Simulation summary

Ti in fcc Cu (at the Σ7 (321)[-111] STGB), replacing Cu, 4.18 solute atoms per nm² | r2SCAN meta-GGA (remark: the solute changed the boundary's structure) | shortest Ti–Cu interatomic distance 2.58 angstrom | Q_Bader of solute Ti 1.44 e | GB expansion along the plane normal, referenced to the clean GB 0.04 angstrom